First-principles data

tetragonal LaAgSe [P4/nmm, #129] by PET-MAD-S 1.6 (machine-learned potential) => isotropic shear modulus μ (Hill approximation) 8.27 GPa, Young's modulus (Voigt–Reuss–Hill average) 22.96 GPa, c11 47.00 GPa, c12 33.43 GPa, c13 20.63 GPa, c33 62.14 GPa
Cd4SSe2Te [I-42m] by GGA-PBEsol => density 5.552 g/cm^3, average nearest-neighbour interatomic distance 2.595 Å, unit cell dimension a 6.130 Å, c 12.21 Å, average distance from the Cd site to its 4 nearest neighbors 2.654 Å
rhombohedral ZrTiSnS6 [R3, #146], (0001) plane strained biaxially by +2% by r²SCAN+D3(BJ) => atomic volume 22.3 Å³/atom
trigonal Pb7SiC4 [P3m1, #156], external pressure of 8 GPa by MS-PBEl => DOS near EF (about ±0.4 eV) 0.313 states/eV per atom
C28H22O2S4 [P21/c], at 0.5 GPa by r²SCAN+rVV10 => reciprocal of the direction-averaged inverse hole effective mass 1.401 m₀
triclinic ScBiS3 [P-1, #2], ordered, space group P-1, 75% unlike pairs by PET-OMat-S (machine-learned potential) => formation energy -1.07 eV/atom
triclinic Fe2Si8As3P5 [P1, #1], ordered, space group P1, 53% unlike pairs by HSE06 => calculated VBM–CBM gap 1.81 eV
monoclinic La4Al3Cd [C2/m, #12] by rev-vdW-DF2 => atomic volume 27.4 Å³/atom